Compound & Space group & Case & Functional & Remark & Result \\
\hline
MgZn3Se4 & P-43m & W interstitial, ordered alloy & DD-RSH-CAM & a lower state may be missing; this method missed its lab check on levels & spectral width of the emission at room temperature (e⁻ capture, initial q = +3) 0.29 eV \\
amorphous InGaZnO_x (In/Ga/Zn molar ratio 1/3/6) & - & O atom (bonded to 1 Ga and 3 Zn; 3.34 Å from the defect) at an O vacancy (charge +2; the missing O was bonded to 1 Ga and 3 Zn; nearest metals Ga at 2.0 Å, Zn at 2.1 Å, Zn at 2.7 Å, Zn at 2.8 Å and Ga at 3.4 Å) & r2SCAN & not checked against measurements; a learned potential made the glass; without the cell's charged background, about 0.2 eV higher per unit of positive charge; with the core hole its sign may differ & O 1s XPS binding energy shift (initial-state approximation) referenced to the mean of all O sites in the defect-free film 0.64 eV; initial-state oxygen 1s core-electron binding energy minus that of the same atom without the defect -0.04 eV \\
bixbyite indium oxide & - & complex of a Mg substitutional on In and a vacant In site, 6-fold O-coordinated In site (mean distance 2.18 Å) and 6-fold O-coordinated In site (mean distance 2.19 Å), total magnetic moment 0 μB for q = -2 and 1 μB for q = -3, metastable configuration for q = -2 & DD-r2SCAN & one charge is never the lowest (negative U); a lower electronic state was found; the pair isn't bound at some charges; from an extrapolated curve; such values missed their lab check & lattice relaxation energy in charge state -3, starting from the relaxed structure of charge state -2 4.37 eV \\
atomic F on the Al-terminated θ-CuAl2(001) surface & - & 1.4 F/nm², most stable site & rev-vdW-DF2 & not fully relaxed & signed vertical distance of F above the clean slab's top atoms 2.02 Å; shortest d(F–Al) 1.70 Å; Bader charge on F -0.88 e \\
bilayer of GaSe-type GaInSe2 (Se-In-Ga-Se from the bottom) on GaSe-type GaInSe2 (Se-Ga-In-Se from the bottom) in AbbA BaaB stacking & - & stacking notation starts at the bottom, capitals mark anions & rev-vdW-DF2 & not checked against measurements; sensitive to the choice of valence shells & interlayer spacing d (between the facing atomic planes) 3.117 Å \\
interstitial Ni atom in low-density a-SiO2 & - & charge state q = 0, lowest-energy site per supercell, averaged over supercells & PBEsol on r2SCAN geometries & not checked against measurements; the glass is a bond-switching model & solution energy relative to bulk Ni 3.15 eV; formation energy with μ_Ni set to the energy of an isolated Ni atom -2.31 eV \\
4H-silicon carbide & - & complex of a Mg substitutional on Si and a P substitutional on Si, 4H polytype, charge 0, spin 1/2, on the quasi-cubic site of Si and the quasi-cubic site of Si, about C1 symmetry, nucleus: Mg with 4 C at 2.06 to 2.19 Å, part of the defect, 2.19 Å from the atom with the most spin & PBEsol on HSE06 geometries & - & ²⁵Mg quadrupolar coupling constant CQ 12.3 MHz; integrated spin magnetization in the atom's Voronoi volume 0.042 electrons \\
reaction Ru(C6H6)(chd)* → Ru(chd)* + C6H6* on Ru(10-15) precovered with 11.8 H per nm² & - & 1.69 nm² cell, chd: 1,3-cyclohexadiene & harmonic transition-state theory on r2SCAN+rVV10//rev-vdW-DF2 & the same calculation in rev-vdW-DF2 missed its lab check on clean surfaces' barriers; an adsorbate's ring lies on the surface, and has nearly left its metal; may be too fast, as any rise to the separated fragments isn't counted & log10 of the rate constant of the forward reaction in s⁻¹ at 200 °C 8.4; log10 of the rate constant of the forward reaction in s⁻¹ at 300 °C 9.3; log10 of the rate constant of the forward reaction in s⁻¹ at 400 °C 10.0 \\
a Si dangling bond (backed by one Ge, one O and one Si) near the interface of HfO2/SiO2 on Si0.75Ge0.25(001) strained to Si & - & 0.6 Å into the Si0.75Ge0.25 from interface 1, the upper (001) face of Si0.75Ge0.25 against SiO2, total charge 0, reaction: Si• + H2O → Si-OH + H & r2SCAN & one path at one site in one model; the released atom ends up bonded, not free; an end point may not be fully relaxed; the products have a lower arrangement; not checked against measurements & final-state energy, EFS, with the bare neutral dangling bond and H2O in the gas phase as the energy zero -0.38 eV \\
outward O transport at the C49-TiSi2(021) surface terminated by Si & - & axes a < c < b, the most weakly bound atom of an adsorbed layer of 9.8 O atoms/nm² (8 per cell), with the others left on the surface, from its most stable site up to 2.37 Å deep to that on the surface & BEEF-vdW on rescaled rev-vdW-DF2 geometries & not checked against measurements; the real surface would probably be partly covered by its own adatoms; the layer reconstructs the surface, and other reconstructions may be lower; a whole plane shifted sideways, so it may depend on the slab's size; metastable, as a structure with another adatom moved lies over 1 eV lower; the highest saddle may be that of a move along the surface; not the effective barrier, as the route passes a lower minimum that would trap the atom & energy of the saddle point relative to the starting site, without zero-point energy 0.37 eV \\
one F atom replacing one O atom in a-InGaZnO4 at a reduced density of 4.75 g/cm³ & - & on the oxygen site formerly bound to gallium at 1.88 Å, indium at 2.10 and 2.22 Å and zinc at 2.47 Å, Fermi energy at the conduction band edge, with respect to ½F2 and ½O2 & HSE06 & a learned potential made the glass; not checked against measurements; one site in one model; may include the glass's own relaxation; includes a lasting rearrangement of the glass & E_form, charge state -1 -0.36 eV \\
titanium carbide (TiC) & Fm-3m & Cr substitutional on Ti, chemical potentials bounded by the elemental phases or spontaneous vacancy formation, competing compounds not considered & PBEsol on r2SCAN geometries & not checked against measurements & solution energy of Cr under Ti-rich conditions, relative to bulk Cr 0.89 eV; solution energy of Cr under C-rich conditions, relative to bulk Cr 0.22 eV \\
β-silicon nitride & - & Ag substitutional on Si, charge -1, spin 1, about Cs symmetry, nucleus: Ag with 4 N at 2.02 to 2.08 Å, part of the defect and with the most spin & HSE06 & - & integrated spin magnetization in the atom's Voronoi volume 0.634 electrons; spin-up minus spin-down s occupation in the atom's PAW sphere -0.007 electrons; p-orbital spin population in the atom's PAW sphere 0.027 electrons; d-projected spin magnetization within the atom's PAW sphere 0.565 electrons; Nf↑ − Nf↓ in the atom's PAW sphere 0.002 electrons \\
wurtzite gallium nitride & P63mc & complex of a Li substitutional on Ga and a H interstitial, ground-state configuration in each charge state & HSE06 & not checked against measurements & (+1/0) donor level above the valence band 0.11 eV; pressure coefficient of the energy separation from the VBM up to the (+1/0) level -9 meV/GPa; pressure coefficient of the (+1/0) transition level relative to the conduction band, as depth below the CBM 47 meV/GPa \\
tantalum trialuminide (TaAl3) & I4/mmm & D022 lattice held at a constant hydrostatic tension of 2 GPa and sheared along [010] on (001), other stresses relaxed, stress and strain counted from the hydrostatically loaded state & r2SCAN & past the first instability in r2SCAN & Ta-Al bond length (most elongated bond of this type) under a shear strain of 21% 3.338 Å; Ta-Al bond length (most elongated bond of this type) under a shear strain of 24.5% 3.436 Å; Ta-Al bond length (most elongated bond of this type) under a shear strain of 28% 3.539 Å; Ta-Al bond length (most elongated bond of this type) under a shear strain of 29.7% 3.592 Å; Ta-Al bond length (most elongated bond of this type) under a shear strain of 31.5% 3.645 Å; Ta-Al bond length (most elongated bond of this type) under a shear strain of 33.2% 3.702 Å \\
clean (10-10)-oriented AlN surface & - & N atom (in H3N2; bonded to H and N, and to Al of the surface) of the adsorbed product of the step N2H4 → NHNH2* + H* (N2H4 dissociates at a bond to H), surface coverage 1.08 nm⁻² & r2SCAN on r2SCAN+rVV10 geometries & the product may have lower forms & Bader charge on N in the ground state -1.08 e; Bader charge of N with the core hole (hole charge included) -0.94 e; number of electrons gained by the adsorbate on core-hole formation from Bader analysis, which overestimates the charge transfer 0.20 \\
hydroxylated monoclinic HfO2(001), with 7.6 bridging OH per nm² & - & reaction O-AlMe2* + H2O → O-AlMe(OH)* + CH4 (co-reactant's ligand exchange; following O-H* + AlMe3 → O-AlMe2* + CH4; the grafted Al is bonded to two O and one OH of the surface), 1.06 nm² cell & rev-vdW-DF2//r2SCAN+rVV10 & r2SCAN+rVV10 missed its lab check on barriers; the barrier may be largely the molecule's release from another site & barrier height ΔE‡ referenced to the adsorbed reactant state 1.08 eV; energy of the activated complex with the isolated reactants taken as zero 0.09 eV; reverse barrier from the adsorbed products 1.80 eV \\
purple plague (AuAl2) & Fm-3m & Nb substitutional on Al & RPBE on r2SCAN geometries & not checked against measurements & solution energy of Nb relative to bulk Nb and bulk Al 1.72 eV \\
Li on Ta's site in amorphous Ni50Ta50 & - & mean over sites & RPBE on r2SCAN geometries & not checked against measurements; a learned potential made the glass; only 2 sites gave a value & ΔE_sub, reference: bulk Li, bulk Ta 0.56 eV \\
amorphous In-Ga-Zn oxide (In:Ga:Zn = 4:1:1) & - & O atom (neighbours In at 2.13 Å (which has 5 O), In at 2.16 Å (5 O), In at 2.29 Å (6 O), In at 2.49 Å (6 O); 3.67 Å from the defect) at an O vacancy holding one H (charge +1; as H on metal; the missing O was bonded to 3 In; nearest metals In at 2.1 Å, In at 2.2 Å, In at 2.9 Å, In at 3.7 Å and In at 3.7 Å) & LAK ΔSCF on r2SCAN geometries & not checked against measurements; a learned potential made the glass; without the cell's charged background, about 0.2 eV higher per unit of positive charge & core-electron binding energy shift ΔCEBE of O 1s from the O mean in the defect-free film 0.08 eV \\
interstitial H near the interface of amorphous Al2O3 on β-Ga2O3(-201) & - & 5.0 Å into the β-Ga2O3 from interface 2, bonded to 1 O at charge +1, bonded to 2 Ga at charge -1 & r2SCAN & one site in one model; shallow levels aren't counted & stable charge across the gap of β-Ga2O3 1 e \\
alpha-alumina & - & complex of a Cl substitutional on O and a Hf substitutional on Al, charge +1, spin 1/2, about C1 symmetry, nucleus: Al with 5 O at 1.77 to 2.04 Å and 1 Cl at 2.13 Å, 4.06 Å from the atom with the most spin & PBEsol on HSE06 geometries & - & ²⁷Al quadrupolar coupling constant -6.16 MHz; integrated spin magnetization in the atom's Voronoi volume 0.020 electrons \\
Ti in place of one Al atom in the top plane of the Al-terminated NiAl(100) surface & - & - & RPBE on rescaled rev-vdW-DF2 geometries & the same calculation in rev-vdW-DF2 missed its lab check on pure metals & segregation energy ΔE_seg referenced to a like site 5.7 Å beneath the surface (negative values favour this site) -0.20 eV \\
SiF2CH3(ads) → SiFCH3(ads) + F(ads) on clean Si-terminated ZrSi2(021), axes c < a < b & - & - & RPBE//rev-vdW-DF2 & - & activation energy (Ea) relative to the adsorbed reactant state 1.27 eV \\